Calculated properties

Ru(CO)4 on the Al/Ru-terminated (110) surface of RuAl
functional: rev-vdW-DF2
remark: a bond is so stretched that an adsorbate may be little more than its pieces; a ligand is bound by another atom than usual
shortest bond from adsorbate Ru to surface Al: 2.54 Å
shortest bond from adsorbate Ru to surface Ru: 2.72 Å
shortest bond from adsorbate C to surface Ru: 1.86 Å
shortest bond from adsorbate C to surface Al: 2.26 Å
shortest bond from adsorbate O to surface Ru: 2.25 Å
longest Ru-C bond length within the adsorbate: 2.02 Å